| formula | symmetry | method | highest polar longitudinal frequency [cm-1] |
|---|---|---|---|
| MnSnGeO6 | #102 | r2SCAN+U and HSE06 | 795 |